Simulation summary

Within SCAN+rVV10, Zn$_3$Hg$_3$Se$_5$Te (space group C2/m) is found to have a density of states within about 0.4 eV of the Fermi energy of 0.262 states/eV per atom. AuInGeS$_4$ (space group I-4) was studied in PBEsol, where its aggregate Young's modulus Y (VRH) equals 34.41 GPa, its Poisson's ratio (Voigt–Reuss–Hill average) equals 0.339, its speed of sound (longitudinal, polycrystalline) equals 3.188 km s⁻¹, its polycrystalline transverse sound velocity equals 1.573 km s⁻¹ and its elastic Debye temperature θ$_D$ equals 183.8 K.